Simulation summary

Task: estimate the optB86b-vdW on r²SCAN geometries result for Ir on Ti's site in TiB2 (P6/mmm) (rich limits set by the pure elements or spontaneous vacancies, ignoring other compounds) (remark: not checked against measurements; may not be converged with the cell's size).
Answer: Ir impurity formation energy in the Ti-rich limit, referenced to bulk Ir 5.11 eV and Ir impurity formation energy in the B-rich limit, referenced to bulk Ir 1.82 eV

Task: estimate the optB86b-vdW on r²SCAN geometries result for a Sb-on-Ti substitution (Sb_{Ti}) in TiSi2 (Cmcm) (chemical-potential range limited by precipitation of the pure elements or by vacancies forming spontaneously, without other compounds as competing phases) (remark: not checked against measurements).
Answer: Sb impurity formation energy in the Ti-rich limit, referenced to bulk Sb 6.16 eV and Sb impurity formation energy in the Si-rich limit, referenced to bulk Sb 4.46 eV

Task: estimate the r²SCAN result for an Ag-on-Rh substitution (Ag_{Rh}) in AlRh (Pm-3m) (remark: not checked against measurements).
Answer: solution energy of Ag relative to bulk Ag and bulk Rh 2.99 eV

Q: What does RPBE on r²SCAN geometries give for a Rh-on-Zr substitution (Rh_{Zr}) in ZrSi2 (Cmcm) (chemical-potential range limited by precipitation of the pure elements or by vacancies forming spontaneously, without other compounds as competing phases) (remark: not checked against measurements)?
A: The Rh impurity formation energy in the Zr-rich limit, referenced to bulk Rh is 1.71 eV and the Rh impurity formation energy in the Si-rich limit, referenced to bulk Rh is 0.05 eV.